First-principles data

Within DFT-PBE, the N1 V2(110) surface (space group #141) (7.0 Å film) is found to have a work function of 3.55 eV. A sheet of WMoS3Se was studied in DFT-PBE (remark: doubtful), where its ionization potential equals 5.88 eV. Within DFT-r2SCAN, a boron substitutional on silicon in sinoite (Si2N2O) (1 in 12) is found to have a net spin moment of the cell of 1 μB and a largest spin moment on one atom of 0.281 μB. A (100) slab of Al3 As1 P2 (about 8 Å thick ({110} on the underlying cubic axes), with N for the outermost As) was studied in optB86b-vdW, where its ionization potential equals 5.41 eV. the N3 Nb1 Ti2(001) surface (space group #139) (6.4 Å film) was studied in DFT (LDA), where its density of states within about 0.2 eV of the Fermi level equals 0.370 states/eV per atom. the monoclinic GaAlO3(001) surface (22.2 Å film) was studied in SevenNet-l3i5 (machine-learned potential), where its surface energy equals 1.13 J/m². A neutral O vacancy in a sheet of LiOH (24-atom cell) was studied in DFT-PBE (remark: doubtful), where its electron affinity equals 1.59 eV. Within DFT-PBEsol, a neutral platinum vacancy defect in Cu3Au-type Pt3Zn (32-atom cell, Pt-rich) is found to have a defect formation energy of 1.72 eV. Within MACE-MPA-0 (machine-learned potential), ordered W0.5Mo0.5O3 (space group #38) is found to have a volume of 14.6 Å³ per atom. Within DFT-r2SCAN, a neutral gold interstitial in Au1 Pt1 (space group #166) (32-atom cell) (remark: doubtful) is found to have a density of states within about 0.4 eV of the Fermi level of 0.597 states/eV per atom. Within DFT-PBEsol, an antimony substitutional on tin in ordered Sn0.5Ge0.5O2 (space group #31) (1 in 4) is found to have a lattice constant a of 3.085 Å, a lattice constant b of 9.283 Å, a lattice constant c of 4.603 Å, a mean distance from the doped site to its 6 nearest neighbours of 2.037 Å and a change in volume per atom of 1.799 %. A carbon substitutional on nitrogen in Ge3 N4 (space group #220) (1 in 16) was studied in rSCAN, where its net spin moment of the cell equals 1 μB and its largest spin moment on one atom equals 0.267 μB. Br3 Cl3 Cs2 Pb1 Sn1 (space group #6) was studied in PW91, where its mean electron mass equals 0.21 electron masses. the Cr1 N1 Nb1(100) surface (space group #129) (6.0 Å film) was studied in vdW-DF-cx, where its work function equals 3.60 eV. A neutral tellurium vacancy defect (next to 1 Pt and 2 Sn) in Pt1 Sn1 Te4 (space group #10) (24-atom cell) was studied in DFT-PBEsol, where its density of states within about 0.4 eV of the Fermi level equals 0.463 states/eV per atom. Within PBE+D3, In5Ga2AlSb8 (space group Amm2) is found to have a computed gap between filled and empty levels of 0.040 eV. Ge2 N4 Si1 (space group #11) was studied in DFT-r2SCAN, where its computed widest gap near the Fermi level equals 3.117 eV and its computed gap between filled and empty levels equals 3.117 eV. Within PBE+D3(BJ), a two-dimensional (2D) nanosheet of ordered W0.5Mo0.5Se2 (space group #12) (1 layer) is found to have a mean distance to the nearest neighbour of 2.532 Å, a height between the outermost atoms of 3.360 Å, a lattice constant a of 3.285 Å and a lattice constant b of 5.690 Å. Al substituting for In (site 4 of 4) in In4Sb3As (space group P3m1) (1 in 16) was studied in PET-OMat-S (machine-learned potential), where its substitution energy equals -0.13 eV. Within vdW-DF-C09, S4 Ta1 W1 (space group #187) is found to have an energy of formation of -1.17 eV per atom. Within DFT-PBEsol, the Ge1 Si5(100) surface (space group #119) (3.9 Å film, hydrogen-capped) is found to have a distance between the film's outermost nuclei other than H of 1.945 Å and a shortest distance between two atoms other than H of 2.341 Å. Neutral titanium on the molybdenum site in Mo1 N2 Ti1 (space group #187) (36-atom cell, from the pure elements) was studied in DFT-PBE, where its defect formation energy equals -2.36 eV. the C4 Hf2 Nb1 Ti1(010) surface (space group #12) (4.8 Å film) was studied in DFT-r2SCAN, where its density of states within about 0.2 eV of the Fermi level equals 0.438 states/eV per atom. Bi1 In1 Sc2 Te6 (space group #6) was studied in r²SCAN+rVV10 (remark: doubtful: it includes the strain energy of another functional's geometry), where its energy of mixing from BiScTe3 and InScTe3 in the R3m structure equals 1.384 meV/atom. Within PET-MAD-S 1.6 (machine-learned potential), the (100) surface of In2TeS (space group Pmn21) (4.3 Å film) is found to have a surface energy of 0.23 J/m². Within DFT (LDA), a two-dimensional (2D) nanosheet of Ge2 H1 Sn2 (with Cl for the outermost H) is found to have a mean distance to the nearest neighbour of 2.433 Å, a height between the outermost atoms of 15.79 Å and a distance from a replaced site to the nearest atom of the rest of the film of 2.313 Å. Within PW91, the 1T-Li2MnO2(0001) surface (5.2 Å film) is found to have an electron affinity of 0.90 eV. Within DFT-PBE, the (010) surface of Hf3CoPd2Ge3 (space group Amm2) (5.9 Å film) is found to have a surface energy of 1.98 J/m². Cs2PbSnBr4Cl2 (space group I4/mmm) was studied in DFT-r2SCAN, where its energy of formation equals -1.58 eV per atom. An arsenic substitutional on sulfur in Be5 O4 S1 (space group #160) (1 in 4) was studied in MACE-MPA-0 (machine-learned potential), where its substitution energy equals 2.23 eV. Al2 As1 In2 P2 Sb1 (space group #6) was studied in revTPSS, where its volume equals 25.8 Å³ per atom. A two-dimensional (2D) nanosheet of In1 Se1 (space group #160) (2 layers) was studied in rev-vdW-DF2, where its ionization potential equals 5.78 eV.